DFT results

crystal	space group	case	method	result
YPdAu	I4mm	(110) facet	r2SCAN meta-GGA	work function 3.44 eV
MgAl2Te4	Pc	-	r²SCAN+rVV10	shear modulus 17 GPa; Young's modulus 43 GPa
Cs3TaO4	Pnma	-	r2SCAN meta-GGA	density 5.34 g/cm³; energy above competing phases -112 meV/atom; cohesive energy 5.10 eV/atom
Co3Ir	P63/mmc	-	r2SCAN meta-GGA	bulk modulus 247 GPa